Computed values

PBEsol predicts that Mn substituting for Rh in Ru2RhAl3 (P4/mmm) (1 in 4) has a D(E) averaged from about 0.4 eV below to about 0.4 eV above EF of 0.579 states/eV per atom, a spin polarisation of the electronic states near the Fermi level of -8.52 %, a total spin moment ms of the cell of 3.132 Bohr magnetons and a maximum atom-resolved spin moment of 2.848 Bohr magnetons.

HSE06 gives TiKPSe5 (No. 12) a calculated lowest direct band-gap energy E_dir of 1.940 eV.

Experiment gives undoped Ca2SnO4 (Pbam) a band gap of 5.05 eV. PBEsol gives an As atom occupying an O lattice site (4-fold site) in dicalcium stannate (No. 55) (1 of 16 replaced) (remark: doubtful) a calculated widest gap in the density of states around EF of 0.957 eV.

HSE06 gives the (010) surface of LaZn2GaGe (Imm2) (6.4 Å film) (remark: doubtful: it includes the strain energy of another functional's geometry) a surface energy γ of 0.92 J m-2.

PBEsol gives PdY4S2 (No. 63) (remark: doubtful: it relaxed to a cell whose proportions differ from the given one's by over 8%) a D(E) averaged from about 0.4 eV below to about 0.4 eV above EF of 0.640 states/eV per atom.

TM gives a neutral Zr interstitial in GaZr2 (No. 194) (36-atom simulation cell) a D(E) averaged from about 0.4 eV below to about 0.4 eV above EF of 0.881 states/eV per atom.

PBEsol predicts that ZnPt (No. 59) has a bulk modulus of 186 GPa.

LDA predicts that the (100) surface of Ta4MoVC6 (C2/m) (9.3 Å film) has a work function Φ of 4.13 eV.

HSE06 predicts that the (100) surface of GaZn2NO2 (No. 36) (slab thickness = 9.6 Å) has an IP of 6.27 eV.

HSE12s gives the (11-20) surface of SrLi2Se2 (No. 164) (slab thickness = 6.4 Å) a calculated lowest direct band-gap energy E_dir of 3.268 eV.

PBEsol predicts that Au5Cr3 (No. 65) (remark: not the ground state; doubtful: it relaxed to a cell whose proportions differ from the given one's by over 8%) has an E_f of 0.25 eV per atom.

PBEsol gives the (101) surface of Ga3Ti5 (No. 140) (slab thickness = 6.6 Å) a D(E) averaged from about 0.2 eV below to about 0.2 eV above EF of 1.118 states/eV per atom, a spin polarisation of the electronic states near the Fermi level of -6.85 % and a maximum atom-resolved spin moment of 0.802 Bohr magnetons.